Relaxed structures from a DFT study of the reaction B(CH3)3(g) → B(CH3)2* + CH3* (dissociative adsorption) at neighbouring atoms of two dimers in one row (bare Si and bare Si) on otherwise H-covered Si(001)-2×1

They can include metastable forms and reference structures, such as a clean host or a free molecule. Learned potentials proposed many of the starting structures, and made any amorphous part.

A slab (BC3H55Si112), relaxed in r2SCAN+rVV10 with the first 64 atoms held:
171
Lattice="15.3748 0 0 0 15.3748 0 0 0 25" pbc="T T F"
H 1.922 0.789 6
H 5.766 0.789 6
H 9.609 0.789 6
H 13.453 0.789 6
H 1.922 3.055 6
H 5.766 3.055 6
H 9.609 3.055 6
H 13.453 3.055 6
H 1.922 4.633 6
H 5.766 4.633 6
H 9.609 4.633 6
H 13.453 4.633 6
H 1.922 6.899 6
H 5.766 6.899 6
H 9.609 6.899 6
H 13.453 6.899 6
H 1.922 8.476 6
H 5.766 8.476 6
H 9.609 8.476 6
H 13.453 8.476 6
H 1.922 10.742 6
H 5.766 10.742 6
H 9.609 10.742 6
H 13.453 10.742 6
H 1.922 12.32 6
H 5.766 12.32 6
H 9.609 12.32 6
H 13.453 12.32 6
H 1.922 14.586 6
H 5.766 14.586 6
H 9.609 14.586 6
H 13.453 14.586 6
Si 1.922 1.922 6.968
Si 5.766 1.922 6.968
Si 9.609 1.922 6.968
Si 13.453 1.922 6.968
Si 1.922 5.766 6.968
Si 5.766 5.766 6.968
Si 9.609 5.766 6.968
Si 13.453 5.766 6.968
Si 1.922 9.609 6.968
Si 5.766 9.609 6.968
Si 9.609 9.609 6.968
Si 13.453 9.609 6.968
Si 1.922 13.453 6.968
Si 5.766 13.453 6.968
Si 9.609 13.453 6.968
Si 13.453 13.453 6.968
Si 0 1.922 8.327
Si 3.844 1.922 8.327
Si 7.687 1.922 8.327
Si 11.531 1.922 8.327
Si 0 5.766 8.327
Si 3.844 5.766 8.327
Si 7.687 5.766 8.327
Si 11.531 5.766 8.327
Si 0 9.609 8.327
Si 3.844 9.609 8.327
Si 7.687 9.609 8.327
Si 11.531 9.609 8.327
Si 0 13.453 8.327
Si 3.844 13.453 8.327
Si 7.687 13.453 8.327
Si 11.531 13.453 8.327
Si 7.652 -0.001 9.69
Si 11.556 -0.001 9.687
Si 15.343 0.001 9.682
Si 3.874 3.844 9.684
Si 7.649 3.845 9.686
Si 11.557 3.849 9.691
Si 15.342 3.843 9.682
Si 3.876 7.685 9.681
Si 7.653 7.687 9.683
Si 11.572 7.682 9.674
Si 15.349 7.686 9.679
Si 3.875 11.535 9.682
Si 7.653 11.531 9.687
Si 11.565 11.533 9.683
Si 15.346 11.533 9.681
Si 3.884 15.373 9.691
Si 9.618 7.687 10.942
Si 1.924 -0.001 10.957
Si 1.92 3.842 10.959
Si 9.595 3.844 10.973
Si 1.925 7.689 10.959
Si 1.924 11.534 10.959
Si 9.61 11.548 10.959
Si 9.602 15.362 10.97
Si 13.451 0.003 11.116
Si 5.762 3.836 11.129
Si 13.454 3.838 11.122
Si 5.761 7.69 11.124
Si 13.46 7.682 11.112
Si 5.758 11.546 11.125
Si 13.458 11.538 11.116
Si 5.771 15.359 11.147
Si 9.656 9.605 12.248
Si 1.922 1.92 12.275
Si 9.606 1.916 12.28
Si 1.921 5.766 12.272
Si 9.613 5.789 12.29
Si 1.932 9.611 12.274
Si 9.588 13.447 12.309
Si 1.923 13.455 12.277
Si 5.765 1.917 12.537
Si 13.453 1.919 12.525
Si 5.744 5.767 12.523
Si 13.468 5.762 12.514
Si 5.742 9.619 12.508
Si 13.474 9.606 12.497
Si 13.445 13.463 12.515
Si 5.785 13.44 12.571
Si 11.468 9.639 13.743
Si 7.794 9.715 13.684
Si 0.108 1.92 13.766
Si 3.731 1.918 13.773
Si 7.798 1.903 13.778
Si 11.424 1.911 13.769
Si 7.758 5.737 13.794
Si 0.113 5.766 13.769
Si 3.724 5.766 13.775
Si 11.446 5.756 13.761
Si 0.109 9.605 13.75
Si 3.729 9.624 13.788
Si 3.729 13.446 13.781
Si 11.427 13.448 13.765
Si 0.095 13.462 13.75
Si 7.808 13.381 13.853
Si 8.507 7.768 14.692
Si 10.885 7.707 14.943
Si 0.714 3.841 14.987
Si 3.122 3.84 14.991
Si 8.423 3.823 15.003
Si 10.83 3.84 14.987
Si 0.716 7.692 14.984
Si 3.126 7.693 14.994
Si 0.674 11.535 14.962
Si 3.07 11.538 15
Si 10.825 11.528 14.977
Si 0.71 15.372 14.986
Si 3.119 15.371 14.994
Si 8.405 15.355 15.008
Si 10.816 15.365 14.994
Si 8.42 11.464 15.139
H 5.706 10.198 16.253
H 11.444 11.505 16.337
H 3.649 0.004 16.389
H 7.89 0.037 16.408
H 11.364 0.001 16.383
H 0.176 3.844 16.379
H 3.656 3.845 16.385
H 7.888 3.84 16.395
H 11.363 3.852 16.381
H 0.174 7.695 16.375
H 3.657 7.684 16.388
H 11.278 7.696 16.381
H 0.129 11.529 16.352
H 3.507 11.542 16.42
H 0.168 15.371 16.376
H 8.038 8.627 16.469
H 5.755 11.888 16.756
C 6.139 10.89 16.989
B 7.747 10.835 17.055
C 8.329 9.356 17.31
H 9.414 9.277 17.418
H 8.089 12.935 17.885
H 5.708 10.608 17.96
C 8.43 11.913 18.077
H 9.523 11.917 18.07
H 7.863 8.869 18.176
H 8.118 11.657 19.098

A slab (BC3H55Si112), relaxed in r2SCAN+rVV10 with the first 64 atoms held:
171
Lattice="15.3748 0 0 0 15.3748 0 0 0 25" pbc="T T F"
H 1.922 0.789 6
H 5.766 0.789 6
H 9.609 0.789 6
H 13.453 0.789 6
H 1.922 3.055 6
H 5.766 3.055 6
H 9.609 3.055 6
H 13.453 3.055 6
H 1.922 4.633 6
H 5.766 4.633 6
H 9.609 4.633 6
H 13.453 4.633 6
H 1.922 6.899 6
H 5.766 6.899 6
H 9.609 6.899 6
H 13.453 6.899 6
H 1.922 8.476 6
H 5.766 8.476 6
H 9.609 8.476 6
H 13.453 8.476 6
H 1.922 10.742 6
H 5.766 10.742 6
H 9.609 10.742 6
H 13.453 10.742 6
H 1.922 12.32 6
H 5.766 12.32 6
H 9.609 12.32 6
H 13.453 12.32 6
H 1.922 14.586 6
H 5.766 14.586 6
H 9.609 14.586 6
H 13.453 14.586 6
Si 1.922 1.922 6.968
Si 5.766 1.922 6.968
Si 9.609 1.922 6.968
Si 13.453 1.922 6.968
Si 1.922 5.766 6.968
Si 5.766 5.766 6.968
Si 9.609 5.766 6.968
Si 13.453 5.766 6.968
Si 1.922 9.609 6.968
Si 5.766 9.609 6.968
Si 9.609 9.609 6.968
Si 13.453 9.609 6.968
Si 1.922 13.453 6.968
Si 5.766 13.453 6.968
Si 9.609 13.453 6.968
Si 13.453 13.453 6.968
Si 0 1.922 8.327
Si 3.844 1.922 8.327
Si 7.687 1.922 8.327
Si 11.531 1.922 8.327
Si 0 5.766 8.327
Si 3.844 5.766 8.327
Si 7.687 5.766 8.327
Si 11.531 5.766 8.327
Si 0 9.609 8.327
Si 3.844 9.609 8.327
Si 7.687 9.609 8.327
Si 11.531 9.609 8.327
Si 0 13.453 8.327
Si 3.844 13.453 8.327
Si 7.687 13.453 8.327
Si 11.531 13.453 8.327
Si 3.881 -0.001 9.688
Si 7.653 0 9.687
Si 11.563 0 9.685
Si 15.344 0 9.685
Si 3.87 3.842 9.679
Si 7.65 3.845 9.682
Si 11.566 3.847 9.685
Si 15.343 3.843 9.682
Si 3.875 7.687 9.681
Si 7.656 7.688 9.684
Si 11.574 7.686 9.678
Si 15.346 7.688 9.682
Si 3.872 11.534 9.681
Si 7.651 11.53 9.688
Si 11.559 11.528 9.692
Si 15.342 11.532 9.684
Si 9.62 7.694 10.948
Si 1.921 3.841 10.96
Si 9.605 3.836 10.956
Si 1.924 7.689 10.96
Si 1.921 11.534 10.96
Si 9.599 11.538 10.973
Si 1.924 15.371 10.96
Si 9.608 15.364 10.959
Si 5.757 3.833 11.116
Si 13.457 3.84 11.123
Si 5.764 7.695 11.119
Si 13.459 7.69 11.123
Si 5.755 11.548 11.123
Si 13.455 11.537 11.125
Si 5.768 15.366 11.136
Si 13.454 15.373 11.124
Si 1.924 1.919 12.275
Si 9.612 1.916 12.271
Si 1.923 5.765 12.272
Si 9.631 5.776 12.265
Si 1.927 9.611 12.275
Si 9.643 9.594 12.292
Si 1.926 13.453 12.281
Si 9.593 13.453 12.296
Si 5.764 1.92 12.529
Si 13.457 1.92 12.526
Si 5.734 5.762 12.5
Si 13.471 5.764 12.518
Si 5.741 9.622 12.509
Si 13.469 9.613 12.522
Si 13.446 13.456 12.531
Si 5.783 13.451 12.555
Si 7.757 5.724 13.735
Si 7.759 9.748 13.746
Si 0.112 1.918 13.769
Si 3.734 1.916 13.772
Si 7.8 1.917 13.762
Si 11.426 1.915 13.764
Si 0.117 5.765 13.771
Si 3.727 5.764 13.773
Si 11.447 5.761 13.761
Si 0.116 9.61 13.766
Si 3.73 9.617 13.78
Si 11.46 9.655 13.782
Si 3.739 13.448 13.779
Si 7.808 13.407 13.817
Si 11.417 13.444 13.771
Si 0.106 13.455 13.765
Si 8.506 7.75 14.574
Si 0.719 3.841 14.988
Si 3.127 3.839 14.99
Si 8.425 3.837 14.985
Si 10.83 3.843 14.982
Si 0.724 7.689 14.987
Si 3.133 7.69 14.994
Si 10.867 7.706 14.952
Si 0.708 11.534 14.985
Si 3.113 11.534 15.004
Si 10.782 11.545 15.012
Si 0.719 15.372 14.99
Si 3.128 15.37 14.996
Si 8.402 15.371 14.991
Si 10.811 15.371 14.987
Si 8.358 11.532 15.175
H 5.74 9.878 16.223
H 0.178 0 16.381
H 3.662 0.003 16.389
H 11.353 0.009 16.378
H 7.888 0.062 16.388
H 0.182 3.844 16.381
H 3.663 3.845 16.383
H 7.875 3.873 16.371
H 11.357 3.854 16.378
H 0.185 7.688 16.379
H 3.667 7.684 16.387
H 11.203 7.675 16.404
H 0.164 11.527 16.375
H 3.618 11.521 16.404
H 11.41 11.539 16.366
H 5.818 12.709 16.519
H 7.15 8.922 16.714
C 6.552 9.818 16.96
B 7.426 11.162 17.116
C 6.538 12.505 17.32
H 7.14 13.407 17.458
H 6.081 9.587 17.925
H 9.323 10.147 17.898
C 8.671 10.999 18.127
H 9.309 11.885 18.206
H 5.947 12.373 18.238
H 8.269 10.81 19.133
